Simulation summary

At the DFT-HSE06 level, Ti3RuO8 (Immm) shows a computed band gap of 1.79 eV. According to DFT-r2SCAN, tetragonal TiW7 (P4/mmm, No. 123) has a density of 17.43 g/cm^3, a ΔE vs. competing phases of -1 meV atom⁻¹ and a density of states at the Fermi level of 0.35 per eV per atom. According to DFT-r2SCAN, SrCuO2 (Cmcm) has a B0 of 101 GPa. At the r2SCAN+rVV10 level, the (11-22) surface of ZrGe2O6 (P-31m) shows a surface energy per unit area of 1.71 J/m².